First-principles data

Q: What does optB86b-vdW give for WCu$_{6}$Sn (P4/mmm) (in the unit cell of WRh$_{6}$Sn)?
A: The DOS near E$_{F}$ (about ±0.2 eV) is 0.690 states/eV per atom.

Q: What does vdW-DF3-opt1 give for SrNiAuZn2 (Cmcm) (remark: doubtful)?
A: The DOS near E$_{F}$ (about ±0.2 eV) is 0.524 states/eV per atom.

Task: estimate the hybrid DFT (HSE06) result for PdCu (R$\bar{3}$m).
Answer: DOS near E$_{F}$ (about ±0.2 eV) 0.321 states/eV per atom and mean carrier speed at the Fermi energy 8.460 10⁵ m/s

Task: estimate the rev-vdW-DF2 result for LaNi$_{2}$Si (R$\bar{3}$m) (remark: doubtful: the average over energy may be far from the value at the Fermi level itself, and can even change the other way).
Answer: DOS near E$_{F}$ (about ±0.2 eV) 0.698 states/eV per atom

Q: What does DFT (PBEsol) give for TiPt2Ge3 (Pm)?
A: The DOS near E$_{F}$ (about ±0.2 eV) is 0.512 states/eV per atom, the G$_{VRH}$ is 42.62 GPa, the Young's modulus (Voigt–Reuss–Hill average) is 115.0 GPa, the orientationally averaged unscreened plasma frequency is 3.602 eV, the bulk resistivity × MFP, directional mean is 15.78 10⁻¹⁶ Ω m² and the ν (Hill average) is 0.350.

Q: What does AM05 give for CGeSi$_{3}$ (R3m)?
A: The DOS near E$_{F}$ (about ±0.2 eV) is 0.122 states/eV per atom.

Task: estimate the hybrid DFT (HSE06) result for Mo$_{3}$Co$_{3}$Al$_{2}$ (R32) (at p = 8 GPa).
Answer: DOS near E$_{F}$ (about ±0.2 eV) 0.607 states/eV per atom

Task: estimate the DFT (r2SCAN) result for LaRu$_{2}$Al$_{2}$ (I4/mmm) (in the unit cell of LaRu$_{2}$Ga$_{2}$).
Answer: DOS near E$_{F}$ (about ±0.2 eV) 0.529 states/eV per atom, orientationally averaged unscreened plasma frequency 3.829 eV, Drude ħω_p (ab-plane component) 3.264 eV, c-axis Drude plasma frequency 4.761 eV, bulk resistivity × MFP, directional mean 15.56 10⁻¹⁶ Ω m² and product of resistivity and electron mean free path in the ab plane 21.93 10⁻¹⁶ Ω m²

Task: estimate the WC result for Zr$_{6}$CoIn$_{2}$ (P$\bar{6}$2m).
Answer: DOS near E$_{F}$ (about ±0.2 eV) 1.320 states/eV per atom

Q: What does DFT (PBEsol) give for YScC (P2/m)?
A: The DOS near E$_{F}$ (about ±0.2 eV) is 0.906 states/eV per atom, the G$_{VRH}$ is 32.82 GPa, the Young's modulus (Voigt–Reuss–Hill average) is 85.08 GPa, the ν (Hill average) is 0.296, the v$_{L}$ (polycrystal) is 5.271 km/s and the speed of sound (shear waves, polycrystal) is 2.837 km/s.

Task: estimate the HISS result for NbVW (P-3m1) (remark: doubtful: it relaxed to a cell whose proportions differ from the given one's by over 8%).
Answer: DOS near E$_{F}$ (about ±0.2 eV) 0.765 states/eV per atom

Task: estimate the r2SCAN+rVV10+SOC result for tin ditelluride (P6$_{3}$/mmc) (in the unit cell of TiTe$_{2}$).
Answer: DOS near E$_{F}$ (about ±0.2 eV) 0.688 states/eV per atom

Q: What does hybrid DFT (HSE06) give for MgRuGa (Pmmm) (biaxial ε$_{∥}$ = +1.6%, (100) plane)?
A: The DOS near E$_{F}$ (about ±0.2 eV) is 0.389 states/eV per atom, the mean carrier speed at the Fermi energy is 6.493 10⁵ m/s, the strain energy is 5.001 meV/atom and the average in-plane stress (σ$_{xx}$ + σ$_{yy}$)/2 (tensile > 0) is 2.643 GPa.

Task: estimate the hybrid DFT (HSE06) result for AgTi4 (I4/mmm) (on the lattice of AgAl4).
Answer: DOS near E$_{F}$ (about ±0.2 eV) 0.875 states/eV per atom

Q: What does MS-B86bl give for A15 Cr$_{3}$Pt (Pm$\bar{3}$n) (at p = 6 GPa)?
A: The DOS near E$_{F}$ (about ±0.2 eV) is 1.408 states/eV per atom.

Task: estimate the v2-sregTM result for Sc$_{4}$InB$_{2}$S (P$\bar{6}$m2).
Answer: DOS near E$_{F}$ (about ±0.2 eV) 0.664 states/eV per atom

Q: What does DFT (r2SCAN) give for BaAu$_{2}$B$_{2}$ (I4/mmm)?
A: The DOS near E$_{F}$ (about ±0.2 eV) is 0.333 states/eV per atom, the orientationally averaged unscreened plasma frequency is 5.443 eV, the Drude ħω_p (ab-plane component) is 6.104 eV, the c-axis Drude plasma frequency is 3.790 eV, the bulk resistivity × MFP, directional mean is 14.20 10⁻¹⁶ Ω m² and the product of resistivity and electron mean free path in the ab plane is 11.99 10⁻¹⁶ Ω m².

Task: estimate the hybrid DFT (HSE06) result for CuAu2Zn (P4/mmm).
Answer: DOS near E$_{F}$ (about ±0.2 eV) 0.229 states/eV per atom

Task: estimate the hybrid DFT (HSE06) result for Nb$_{4}$AsP$_{3}$ (Pmm2) (biaxial ε$_{∥}$ = -4.5%, (001) plane).
Answer: DOS near E$_{F}$ (about ±0.2 eV) 0.105 states/eV per atom, strain energy 81.43 meV/atom and average in-plane stress (σ$_{xx}$ + σ$_{yy}$)/2 (tensile > 0) -18.55 GPa

Q: What does DFT (PBEsol) give for Sc$_{2}$AuZnSi$_{2}$ (P$\bar{6}$m2)?
A: The DOS near E$_{F}$ (about ±0.2 eV) is 0.555 states/eV per atom.

Task: estimate the WC result for CoRu$_{3}$Ni$_{4}$ (P4/mmm) (in the unit cell of CoPt$_{3}$Ni$_{4}$).
Answer: DOS near E$_{F}$ (about ±0.2 eV) 1.563 states/eV per atom, spin polarization P close to the Fermi level -27.31 % and max. atomic spin moment m$_{s}$ 1.886 Bohr magnetons

Q: What does DFT (LDA) give for Ru$_{2}$NiAl$_{3}$ (P4/mmm)?
A: The DOS near E$_{F}$ (about ±0.2 eV) is 0.552 states/eV per atom.

Task: estimate the hybrid DFT (HSE06) result for Nb$_{2}$MoAu (P4/mmm).
Answer: DOS near E$_{F}$ (about ±0.2 eV) 0.738 states/eV per atom and mean carrier speed at the Fermi energy 4.175 10⁵ m/s

Task: estimate the DFT (PBEsol) result for Pt$_{5}$AuIn$_{2}$ (I4/mmm) (remark: doubtful: the average over energy may be far from the value at the Fermi level itself, and can even change the other way).
Answer: DOS near E$_{F}$ (about ±0.2 eV) 0.550 states/eV per atom

Q: What does SOGGA11 give for Fe$_{5}$Sn (P$\bar{3}$m1)?
A: The DOS near E$_{F}$ (about ±0.2 eV) is 0.845 states/eV per atom, the spin polarization P close to the Fermi level is -29.90 % and the max. atomic spin moment m$_{s}$ is 2.492 Bohr magnetons.

Task: estimate the HISS result for Ca$_{2}$RhAgGa (Imm2).
Answer: DOS near E$_{F}$ (about ±0.2 eV) 0.340 states/eV per atom

Task: estimate the DFT (r2SCAN) result for Fe$_{6}$AlGe (P4/mmm).
Answer: DOS near E$_{F}$ (about ±0.2 eV) 0.441 states/eV per atom, spin polarization P close to the Fermi level 12.00 % and max. atomic spin moment m$_{s}$ 2.642 Bohr magnetons

Q: What does hybrid DFT (HSE06) give for δ-Al$_{3}$Ni$_{2}$ (-3% [11$\bar{2}$0] uniaxial strain, lateral dimensions fixed)?
A: The DOS near E$_{F}$ (about ±0.2 eV) is 0.200 states/eV per atom, the strain energy is 10.30 meV/atom and the uniaxial stress (tension positive) is -8.463 GPa.

Task: estimate the DFT (r2SCAN) result for ScHfAuZn (P4mm) (remark: doubtful).
Answer: DOS near E$_{F}$ (about ±0.2 eV) 0.815 states/eV per atom and mean carrier speed at the Fermi energy 2.802 10⁵ m/s

Task: estimate the vdW-DF2 result for silver copper sulfide (P6$_{3}$/mmc).
Answer: DOS near E$_{F}$ (about ±0.2 eV) 0.097 states/eV per atom

Task: estimate the DFT (PBEsol) result for ZrNi$_{5}$As (P4/mmm).
Answer: DOS near E$_{F}$ (about ±0.2 eV) 0.480 states/eV per atom, G$_{VRH}$ 54.34 GPa, Young's modulus (Voigt–Reuss–Hill average) 148.2 GPa, C11 237.9 GPa, C12 158.3 GPa and C13 151.0 GPa

Q: What does DFT (r2SCAN) give for Ca$_{2}$RuIrGaSi (Pmm2)?
A: The DOS near E$_{F}$ (about ±0.2 eV) is 0.269 states/eV per atom.